{"compound": "Ga2Se2S", "space_group": "Cc, no. 9", "system": "electron carriers", "method": "HSE06 with spin–orbit coupling", "maximum PF/τ at 300 K [×10¹⁰ W/(m K² s)]": 1.9, "maximum PF/τ at 600 K [×10¹⁰ W/(m K² s)]": 5.5, "maximum PF/τ at 900 K [×10¹⁰ W/(m K² s)]": 17}
{"compound": "ScCoSi", "space_group": "Pnma, no. 62", "method": "r2SCAN meta-GGA", "u_rms(Si) along a at 298 K [Å]": 0.066, "b-axis RMS displacement of Si at 298 K [Å]": 0.061, "r.m.s. amplitude of thermal vibration of Si along the c-axis at T = 298 K [Å]": 0.075}
{"compound": "SrGa2Se2S2", "space_group": "Cccm, no. 66", "system": "hole-type charge carriers", "method": "r²SCAN with spin–orbit coupling", "maximum PF/τ at 300 K [×10¹⁰ W/(m K² s)]": 10, "maximum PF/τ at 600 K [×10¹⁰ W/(m K² s)]": 22, "maximum PF/τ at 900 K [×10¹⁰ W/(m K² s)]": 33}
{"compound": "Cu2Al2Te3S", "space_group": "C2", "method": "r²SCAN and r²SCAN+rVV10", "static dielectric constant κ": 9.9}